Simulation summary

alpha-cristobalite SiO2 (101) surface carrying 4.9 × 10¹⁴ single silanols/cm², band of the skeletal bend at CH bonded to two C and Hf (mixed with the skeletal bend at Hf bonded to five C, two N and O; bend of CH bonded to two C and Hf; the higher in wavenumber of 2 such; 2 modes per cell) at the reacting site before the step O-Hf(C5H5)(NMe2)2* → O-HfH(C5H5)(NMe2)* + MeN=CH2 (earlier: HfCp(NMe2)3 binds at O-H and loses NMe2 as HNMe2), computational cell 1.6 nm² in area by r²SCAN+rVV10 => participation of the named motion in the band 56 %